First-principles data

Calculations on CaAl$_2$HfO$_6$ (space group P4/mmm, tetragonal) with rev-vdW-DF2 yield a direction-averaged hole mass m$_h$ (harmonic mean) of 0.817 m_0. Calculations on MoZr$_2$N$_3$ (space group P$\bar{3}$m1, trigonal) with SevenNet-l3i5 (machine-learned potential) yield a stiffness matrix element C44 of 103.6 GPa, a ν$_{VRH}$ of 0.385, a v$_L$ (polycrystal) of 6.971 km/s, a transverse sound velocity v$_t$ of the polycrystalline aggregate of 3.011 km/s and a Debye temperature (elastic) of 447.3 K. Calculations on LaYO$_3$ (space group C2/m, monoclinic) (-2% (001) biaxial strain) with r2SCAN meta-GGA (remark: doubtful) yield an electron effective mass of 1.35 m_0. With GGA-PBEsol, we obtain for TaNbC2 (space group R-3m) an average DOS within approximately ±0.4 eV of the Fermi level of 0.333 states/eV per atom. With r2SCAN meta-GGA, we obtain for CaCo$_2$O$_4$ (space group Fd$\bar{3}$m, cubic) an E$_f$ of -1.8 eV/atom. With GGA-PBEsol, we obtain for a sheet of VS$_2$ a WF of 6.0 eV. With GGA-PBE, we obtain for GaAlO3 (space group Cm) an E$_f$ of -2.4 eV/atom. With GGA-PBE, we obtain for Ni$_4$MnCu$_3$ (space group I4/mmm, tetragonal) (+0.5% (001) biaxial strain) a magnetic moment per atom of 0.6 Bohr magnetons per atom.